Simulation summary

RbBiSTe (R3m) | PET-OMat-S+D3(BJ) (machine-learned potential) | ΔHf: -0.74 eV per atom
Ta2Ni3Rh (R-3m) | DFT (r2SCAN) | ΔHf: -0.27 eV per atom
Zr2B (R-3m, #166) | RPA@r2SCAN | ΔHf: -0.50 eV per atom
Zn2MgF6 (P-31m, #162) | vdW-DF-cx | ΔHf: -2.86 eV per atom
CdMg3Ba2Ge4 (C222, #21) | DFT (r2SCAN) | ΔHf: -0.53 eV per atom
LaCdRbF6 (P312, #149) | SevenNet-0 (machine-learned potential) | ΔHf: -3.13 eV per atom
CaAl2Te4 (I422) | AM05 (remark: doubtful: it includes the strain energy of another functional's geometry) | ΔHf: -0.71 eV per atom
NbWCN (Pmn21) | DFT-LDA (remark: doubtful: it includes the strain energy of another functional's geometry) | ΔHf: -0.82 eV per atom
ordered CdBr0.75Cl1.25 (Pm, #6) | rVV10 | ΔHf: -1.22 eV per atom
AuZr2Mg (P4mm, #99) | DFT (r2SCAN) | ΔHf: -0.35 eV per atom
Cu3Ni2 (R-3m, #166) | DFT (r2SCAN) | ΔHf: 0.03 eV per atom
CuBaGe3 (I4mm, #107) | DFT-LDA (remark: doubtful: it includes the strain energy of another functional's geometry) | ΔHf: -0.43 eV per atom
Sn2TiSe6 (P-31m, #162) | rVV10 | ΔHf: -0.50 eV per atom
Zn2GeSiBiSb3 (P1, #1) | hybrid DFT (HSE06) | ΔHf: 0.00 eV per atom
MoB2 (P6_3/mmc, #194) | r2SCAN-L | ΔHf: -0.41 eV per atom [experimental value: MoB2 (phase not stated): formation enthalpy = -23 kcal/mol, or -0.332 eV/atom (298 K)]
KSePS (Cc, #9) | RPA@r2SCAN (remark: doubtful: it includes the strain energy of another functional's geometry) | ΔHf: -0.76 eV per atom